DFT results

ordered In0.375Ga0.625Sb (P3m1, #156) was studied in GGA-PBE, where its atomic volume equals 32.5 A^3/atom.

Within PET-OMat-S (machine-learned potential), AgCs2SbI6 (P4/mmm, #123) (at 6 GPa) is found to have an atomic volume of 36.7 A^3/atom.

Within GGA-PBEsol, SiCO4 (P2_1, #4) (+0.8% biaxial strain in the (010) plane) is found to have a theoretical electronic band gap of 6.45 eV.

Ga5InP6 (R3, #146) was studied in SevenNet-0 (machine-learned potential), where its E_f equals -0.38 eV per atom.

Within GGA-PBE, AgNaSe (P4/nmm, #129) (+1.5% biaxial strain in the (001) plane) is found to have an atomic volume of 22.9 A^3/atom.

GaSb (I-4m2) (-2.25% uniaxial strain along [110], other dimensions held) was studied in GGA-PBEsol (remark: doubtful), where its total energy per atom referenced to zero strain equals 5.284 meV atom⁻¹.

Cr5Co10In4Bi (R-3m) was studied in GGA-PBE, where its E_f equals 0.23 eV per atom.

Within PBE+D3(BJ), As2Se3 (C2/m, #12) (+1.5% biaxial strain in the (100) plane) is found to have a longest Se–X distance (X = first-shell neighbor) of 3.019 Å and an εzz (z normal to the (100) plane) of -0.890 %.

B2 AlCo was studied in RPBE, where its atomic volume equals 11.9 A^3/atom.

Within HSE06 hybrid DFT, V2Au4O7 (P-3m1, #164) (on the lattice of Tl4V2O7) is found to have a theoretical electronic band gap of 1.22 eV.

Within PBE+U, Rb4MnNi2O6 (C2/m) is found to have a net spin moment of 0.54 μB per atom.

ordered Hf0.8Ti0.2C (Immm, #71) was studied in MACE-MPA-0 (machine-learned potential), where its GH equals 196.6 GPa, its Young's modulus E in the Hill approximation equals 474.5 GPa, its Poisson's ratio νH in the Hill approximation equals 0.207, its polycrystalline longitudinal sound velocity equals 6.893 km s⁻¹, its polycrystalline shear wave velocity equals 4.191 km s⁻¹ and its Debye characteristic temperature from elastic data equals 598.9 K.